DFT results

Q: What does DFT-HSE06 give for the (110) barium monofluorophosphate surface [P2₁/c] (F termination above O and O, from the bulk band edges)?
A: The valence band maximum below the vacuum level is 8.02 eV.

Experimentally, ZnTe (F-43m) has a formation enthalpy of -28.1 kcal/mol (298 K).
Task: estimate the r²SCAN+rVV10 result for hexagonal zinc telluride [P6₃mc].
Answer: E_form -0.53 eV per atom